Simulation summary

RhZnCu4 in F-43m / vdW-DF-cx / ΔEf 0.02 eV/atom
Rh6CuNiAl4 in I4/mmm, -2.25% biaxial strain in the (100) plane, other dimensions held / r2SCAN meta-GGA / mean nearest-neighbour distance 2.492 Å / shortest bond length from Cu to its first coordination sphere 2.509 Å / d_max from Cu to its first coordination shell 2.935 Å
ordered ZnSe0.5Te0.5 in P-4m2 / CHGNet 0.3.0 (machine-learned potential) / cell volume per atom 26.6 A^3/atom
CuHf2Sb3 in P-4m2 / DFT-LDA / electronic DOS in a window of about ±0.2 eV centered on the Fermi energy 0.560 states/eV per atom
CsZn4BiAs2 in P4/mmm, -2% uniaxial strain along [001] / HISS (remark: doubtful) / calculated VBM–CBM gap 0.28 eV
Pd2Si3 in P6_3/mmc, on the lattice of Ni2Si3 / OFR2 / electronic DOS in a window of about ±0.2 eV centered on the Fermi energy 0.213 states/eV per atom
Ti4ZrN4 in I4/m, -1.5% biaxial strain in the (001) plane / GFN1-xTB (tight binding) / strain-induced change in total energy 3.930 meV/atom / average in-plane stress (σxx + σyy)/2 (tensile > 0) -4.291 GPa
Ag2Ni5 in I4/mmm / GGA-PBEsol / minimum optical phonon frequency ω_min at the Γ point (imaginary modes negative) 72.17 cm^-1